rock-salt LiCl (Fm-3m), (110) surface, 3.6 Å film
functional: HSE06+D3(BJ)
calculated smallest valence-to-conduction band gap at the same k-point: 6.456 eV
experiment: bulk LiCl (NaCl structure, Fm-3m): band gap = 9.4 eV

MgTe, film, in (11$\bar{2}$0) orientation,, roughly 9 Å in thickness, outermost Te sites occupied by Se
functional: LAK
CBM depth below vacuum: 2.94 eV

CuV2O6 (P-1), (100) surface, 10.4 Å film
functional: PBEsol
valence band maximum below the vacuum level: 6.70 eV

N$_4$TaTi$_2$W (P3m1), B atom occupying a N lattice site (next to 3 Ti and 3 W), 1 in every 16 substituted
functional: WC
average DOS within approximately ±0.4 eV of the Fermi level: 0.436 states/eV per atom